Simulation summary

With r2SCAN meta-GGA, we obtain for amorphous Ta75Ge25 oxide (remark: a learned potential made the glass) a static relative permittivity of 14.4.
With r2SCAN meta-GGA, we obtain for amorphous 50TiO$_{2}$·19Nb$_{2}$O$_{5}$·31ZrO$_{2}$ (remark: a learned potential made the glass) a static relative permittivity of 24.0.
With r2SCAN meta-GGA, we obtain for amorphous 68ZnO·20WO$_{3}$·12HfO$_{2}$ (remark: a learned potential made the glass) a static relative permittivity of 14.2.
Calculations on amorphous Si$_{0.69}$Mg$_{0.31}$O$_{1.127}$N$_{0.376}$ with r2SCAN meta-GGA (remark: a learned potential made the glass) yield a static relative permittivity of 7.17.
With r2SCAN meta-GGA, we obtain for amorphous Zn57Si30Ge13 oxide (remark: a learned potential made the glass) a static relative permittivity of 8.31.
With r2SCAN meta-GGA, we obtain for amorphous 62.1ZrO$_{2}$·23TiO$_{2}$·9.2Nb$_{2}$O$_{5}$·5.7La$_{2}$O$_{3}$ (remark: a learned potential made the glass) a static relative permittivity of 24.8.
With r2SCAN meta-GGA, we obtain for amorphous Ge$_{23}$As$_{21}$Se$_{26}$S$_{30}$ (remark: a learned potential made the glass) a static relative permittivity of 9.46.
Calculations on amorphous Si$_{0.63}$Y$_{0.37}$O$_{1.167}$N$_{0.432}$ with r2SCAN meta-GGA (remark: a learned potential made the glass) yield a static relative permittivity of 10.3.
Calculations on amorphous 34.6Al$_{2}$O$_{3}$·46.2SiO$_{2}$·19.2Y$_{2}$O$_{3}$ with r2SCAN meta-GGA (remark: a learned potential made the glass) yield a static relative permittivity of 8.82.
With r2SCAN meta-GGA, we obtain for amorphous Si$_{0.67}$B$_{0.17}$Al$_{0.16}$O$_{0.806}$N$_{0.686}$ (remark: a learned potential made the glass) a static relative permittivity of 6.85.
Calculations on amorphous 30.8Y$_{2}$O$_{3}$·23.1Al$_{2}$O$_{3}$·46.2SiO$_{2}$ with r2SCAN meta-GGA (remark: a learned potential made the glass) yield a static relative permittivity of 10.9.
Calculations on amorphous Si$_{0.5}$Y$_{0.4}$La$_{0.1}$O$_{0.875}$N$_{0.583}$ with r2SCAN meta-GGA (remark: a learned potential made the glass) yield a static relative permittivity of 13.8.
With r2SCAN meta-GGA, we obtain for amorphous Ge$_{7}$Te$_{43}$Se$_{50}$ (remark: a learned potential made the glass) a static relative permittivity of 21.7.
Calculations on amorphous Si$_{0.69}$Y$_{0.17}$La$_{0.14}$O$_{0.568}$N$_{0.852}$ with r2SCAN meta-GGA (remark: a learned potential made the glass) yield a static relative permittivity of 13.4.
Calculations on amorphous 75SiO$_{2}$·25La$_{2}$O$_{3}$ with r2SCAN meta-GGA (remark: a learned potential made the glass) yield a static relative permittivity of 12.4.
Calculations on amorphous Hf$_{0.62}$Al$_{0.38}$O$_{1.272}$N$_{0.359}$ with r2SCAN meta-GGA (remark: a learned potential made the glass) yield a static relative permittivity of 16.2.
With r2SCAN meta-GGA, we obtain for amorphous 36Ta$_{2}$O$_{5}$·40.3GeO$_{2}$·7.9La$_{2}$O$_{3}$·15.8SiO$_{2}$ (remark: a learned potential made the glass) a static relative permittivity of 12.1.
With r2SCAN meta-GGA, we obtain for amorphous 33.3La$_{2}$O$_{3}$·37.3SiO$_{2}$·29.3PbO (remark: a learned potential made the glass) a static relative permittivity of 17.9.
Calculations on amorphous Ge28S50Te22 with r2SCAN meta-GGA (remark: a learned potential made the glass) yield a static relative permittivity of 8.60.
With r2SCAN meta-GGA, we obtain for amorphous Si$_{37}$S$_{63}$ (remark: a learned potential made the glass) a static relative permittivity of 4.89.
With r2SCAN meta-GGA, we obtain for amorphous B$_{0.5}$Si$_{0.5}$O$_{1.384}$N$_{0.244}$ (remark: a learned potential made the glass) a static relative permittivity of 4.28.
Calculations on amorphous 54.1PbO·8.1Bi$_{2}$O$_{3}$·37.8TeO$_{2}$ with r2SCAN meta-GGA (remark: a learned potential made the glass) yield a static relative permittivity of 21.2.
Calculations on amorphous Zn40Ge30W20In10 oxide with r2SCAN meta-GGA (remark: a learned potential made the glass) yield a static relative permittivity of 10.6.
With r2SCAN meta-GGA, we obtain for amorphous 50TiO$_{2}$·40PbO·10BaO (remark: a learned potential made the glass) a static relative permittivity of 24.3.